tetragonal NaAcPb₂S₄ [I4/mmm, no. 139]
functional: PET-OMat-S (machine-learned potential)
remark: without LO-TO splitting
highest optical phonon frequency at Γ: 209 cm^-1

GaAl3PAs3 [P3m1], neutral Al vacancy (next to 4 As), 32-atom cell
functional: HSE06
remark: doubtful: a hybrid seldom loses a moment, so this one has probably kept a false state from its start
theoretical width of the largest electronic gap close to EF: 1.441 eV
theoretical HOMO-LUMO energy gap ΔEHL: 0.000 eV
total spin moment ms of the cell: 0.000 μB
largest on-site spin moment: 0.000 μB

Hf2Nb2CoNiGe4 [Cm]
functional: vdW-DF3-opt2
DOS near EF (about ±0.4 eV): 0.565 states/eV per atom

monoclinic Y₃Ni₈Ag [Cm, no. 8], neutral vacancy on the Y sublattice (next to 1 Ag, 12 Ni and 3 Y), 36-atom cell
functional: HSEsol
DOS near EF (about ±0.4 eV): 0.582 states/eV per atom

BaAg2VS4 [I222]
functional: mBEEF
DOS near EF (about ±0.4 eV): 0.272 states/eV per atom
spin polarization around the Fermi energy: 85.95 %
largest on-site spin moment: 1.277 μB

juangodoyite Na₂CuC₂O₆, Hg-on-Na substitution, 1 in 8
functional: GGA-PBEsol
remark: doubtful: the moment doesn't fit the electron count, so bands are partly filled on this k-mesh
total spin moment ms of the cell: 1.546 μB
largest on-site spin moment: 0.535 μB

trigonal Ti₃AgS₆ [P3̄1c, no. 163], Br-on-S substitution, 1 in 24
functional: LDA
DOS near EF (about ±0.4 eV): 0.522 states/eV per atom

tetragonal HfZr₃Ir₄Sb₄ [P4̄2m, no. 111]
functional: r²SCAN
theoretical band gap: 0.00 eV

triclinic Zn₇Ga₃ [P1̄, no. 2]
functional: r²SCAN
heat of formation: 0.06 eV/atom

tetragonal perovskite SrHfO₃, Te-on-Hf substitution, 12.5% Te
functional: rev-vdW-DF2
remark: doubtful: the cell's symmetry or starting geometry may have kept it from a lower structure
theoretical width of the largest electronic gap close to EF: 2.295 eV
theoretical HOMO-LUMO energy gap ΔEHL: 2.295 eV
experimental value: undoped SrHfO3 (cubic perovskite, Pm-3m): band gap = 6.1 eV

WPd5Cu4 [P4/mmm]
functional: r²SCAN
atomic volume: 13.6 Å^3/atom

L12 PtNi3 [Pm-3m], Cu substituting for Ni, 1 in 24
functional: r²SCAN
a: 3.626 Å
mean dopant–neighbour distance over the 12 closest atoms: 2.579 Å
ΔV_atom/V_atom: 0.220 %

YInI₆, neutral Y on the In site in a sheet, 32-atom cell
functional: WC
ionisation energy: 6.33 eV

In4AlAs5 [I-4], (100) surface, 14.2 Å film
functional: r²SCAN
ionisation energy: 4.81 eV

triclinic LaCoN₃ [P1̄, no. 2], neutral vacancy on the Co sublattice, 30-atom cell
functional: DD-r2SCANH
total spin moment ms of the cell: 1 μB
largest on-site spin moment: 1.657 μB

orthorhombic Ta₃W₂Mo₃ [Immm, no. 71]
functional: BEEF-vdW
remark: doubtful: it includes the strain energy of another functional's geometry
heat of formation: -0.16 eV/atom